DFT results

amorphous InGaZnO4 (a-InGaZnO4), In atom (neighbours O at 2.05, 2.11, 2.22, 2.25, 2.27 and 2.61 Å; nearest metal Zn at 3.04 Å; 2.66 Å from the defect) at interstitial H (charge +1; as a hydroxyl; nearest metals Ga at 2.4 Å, In at 2.5 Å, In at 2.7 Å, In at 2.9 Å and In at 3.0 Å) by HSE06 ΔSCF on r2SCAN geometries (remark: not checked against measurements; a learned potential made the glass; without the cell's charged background, about 0.2 eV higher per unit of positive charge) -> In 3d core-level shift (CLS) from the mean In binding energy in the pristine film 0.25 eV
α-cristobalite SiO2(101) with 4.9 single silanols per nm², after replacing 1.2 OH per nm² by F, 1.63 nm² cell by r2SCAN+rVV10 -> vacuum potential energy step change from the unmodified surface, relative to the deep-slab potential 0.15 eV